At the SCAN level, La substituting for Ba (LaBa) in Ba$_{2}$NbO$_{6}$Ti (P4/mmm, No. 123) (25% La doping) shows a D(E) averaged from about 0.4 eV below to about 0.4 eV above E$_{F}$ of 0.275 states/eV per atom.
At the LAK level, O substituting for N (ON) in CHf$_{2}$NZr (R3m, No. 160) (substitution level 1/7) (remark: doubtful: the average over energy may be far from the value at the Fermi level itself, and can even change the other way) shows a D(E) averaged from about 0.4 eV below to about 0.4 eV above E$_{F}$ of 0.446 states/eV per atom.
According to DFT-PBEsol, Br substituting for S (BrS) (next to 1 Ta and 2 W) in a sheet of MoS$_{6}$TaW (substitution level 1/30) has a D(E) averaged from about 0.4 eV below to about 0.4 eV above E$_{F}$ of 0.289 states/eV per atom.
According to DFT-r2SCAN, As substituting for Si (next to 2 Ni, 3 Si and 4 Ti) in Ti3NiSi4 (Pm) (25% As) has a D(E) averaged from about 0.4 eV below to about 0.4 eV above E$_{F}$ of 0.545 states/eV per atom.
According to DFT-PBE, Ga$_{3}$N$_{2}$P (P6$_{3}$mc, No. 186) has a D(E) averaged from about 0.4 eV below to about 0.4 eV above E$_{F}$ of 0.066 states/eV per atom.
According to LAK, P substituting for Ge in SnGe (R-3m) (7.14% P) has a D(E) averaged from about 0.4 eV below to about 0.4 eV above E$_{F}$ of 0.114 states/eV per atom.
At the DFT (LDA) level, quaternary Heusler CoMnNiSn shows a D(E) averaged from about 0.4 eV below to about 0.4 eV above E$_{F}$ of 0.827 states/eV per atom, a spin polarisation of the electronic states near the Fermi level of -30.36 % and a maximum site-projected spin moment of 3.277 μB.
At the DFT-PBEsol level, Ge$_{3}$La$_{2}$Ni$_{4}$Zn$_{3}$ (P6/mmm, No. 191) shows a D(E) averaged from about 0.4 eV below to about 0.4 eV above E$_{F}$ of 0.543 states/eV per atom.
At the DFT-PBE level, Pb substituting for Re in Ti2ReB2 (P4/mbm) (1 in 6) shows a D(E) averaged from about 0.4 eV below to about 0.4 eV above E$_{F}$ of 0.304 states/eV per atom.
At the DFT-PBEsol level, C$_{4}$VZr$_{3}$ (Pm$\bar{3}$m, No. 221) shows a D(E) averaged from about 0.4 eV below to about 0.4 eV above E$_{F}$ of 0.348 states/eV per atom.
At the DFT-PBE level, vanadium substituting for Nb in AlCNbTi (P$\bar{3}$m1, No. 164) (12.5% V doping) shows a D(E) averaged from about 0.4 eV below to about 0.4 eV above E$_{F}$ of 0.356 states/eV per atom.
At the DFT-PBE level, Sc substituting for Hf (ScHf) in HfZr (R$\bar{3}$m, No. 166) (12.5% Sc doping) shows a D(E) averaged from about 0.4 eV below to about 0.4 eV above E$_{F}$ of 1.502 states/eV per atom.
According to DFT-r2SCAN, Li2Mg3As2Se (P4/mmm) has a D(E) averaged from about 0.4 eV below to about 0.4 eV above E$_{F}$ of 0.178 states/eV per atom.
According to optB88-vdW, HfNb$_{3}$S$_{8}$ (P$\bar{3}$m1, No. 164) has a D(E) averaged from about 0.4 eV below to about 0.4 eV above E$_{F}$ of 0.464 states/eV per atom.
At the DFT-PBEsol level, Co$_{2}$LiO$_{4}$ (Imma, No. 74) shows a D(E) averaged from about 0.4 eV below to about 0.4 eV above E$_{F}$ of 0.608 states/eV per atom and a maximum site-projected spin moment of 2.296 μB.
According to DFT-PBE, CuS2 (Pnnm) has a D(E) averaged from about 0.4 eV below to about 0.4 eV above E$_{F}$ of 0.437 states/eV per atom.
At the DFT-PBE level, Ag substituting for Cu (site 2 of 2) in Cu3CdAl8 (Cmmm) (1 in 6) shows a D(E) averaged from about 0.4 eV below to about 0.4 eV above E$_{F}$ of 0.270 states/eV per atom.
According to rev-vdW-DF2, Hf$_{4}$S$_{6}$TaTe$_{4}$ (P$\bar{3}$m1, No. 164) has a D(E) averaged from about 0.4 eV below to about 0.4 eV above E$_{F}$ of 0.329 states/eV per atom.
According to DFT-PBEsol, Cl substituting for Te (ClTe) (6-fold site) in a sheet of GeIn$_{2}$Te$_{4}$ (6.25% Cl doping) has a D(E) averaged from about 0.4 eV below to about 0.4 eV above E$_{F}$ of 0.243 states/eV per atom.
According to LDA (VWN), δ-MoN (P6$_{3}$mc, No. 186) has a D(E) averaged from about 0.4 eV below to about 0.4 eV above E$_{F}$ of 0.403 states/eV per atom.
At the DFT (LDA) level, Pt substituting for Cu in RuCuAl2 (Cmme) (1 in 8) shows a D(E) averaged from about 0.4 eV below to about 0.4 eV above E$_{F}$ of 0.483 states/eV per atom.
According to GFN1-xTB (tight binding), a neutral S vacancy (site 1 of 4) in TaMo3S8 (Pmm2) (24-atom cell) (remark: doubtful: it relaxed to a cell whose proportions differ from the given one's by over 8%) has a D(E) averaged from about 0.4 eV below to about 0.4 eV above E$_{F}$ of 0.374 states/eV per atom.
At the DFT-PBE level, Au5CuSn6 (P-3m1) shows a D(E) averaged from about 0.4 eV below to about 0.4 eV above E$_{F}$ of 0.359 states/eV per atom.
At the GFN1-xTB (tight binding) level, a neutral Si-on-C antisite in Si3CGe2 (P3m1) (24-atom cell) shows a D(E) averaged from about 0.4 eV below to about 0.4 eV above E$_{F}$ of 0.204 states/eV per atom.